First-principles data

- Ba2Fe2OSe2F2 [I4/mmm]: DFT (r2SCAN) total magnetic moment per atom 0.9 Bohr magnetons per atom
- Mg2Zn2SeTe3 [Pm], As substituting for Se, 1 in 4: hybrid DFT (HSE06) (remark: doubtful: it includes the strain energy of another functional's geometry) ΔE_sub 2.3 eV